Computed values

- zinc-blende GaAs (F-43m), Mn on Ga's site, charge 0, spin 2, about C3v symmetry, nucleus: Mn with 4 As at 2.50 to 2.52 Å, part of the defect and with the most spin: PBEsol on HSE06 geometries (remark: transition-metal guests' couplings missed their lab check; the orbital term is left out, and may be large) A$_{iso}$(⁵⁵Mn) -52.2 MHz, uniaxial hyperfine parameter b of manganese-55 (defined by A∥ = a + 2b) -5.92 MHz